Simulation summary

- SrAgBi (F-43m), (110) surface, 10.0 Å film: TM calculated bandgap 0.30 eV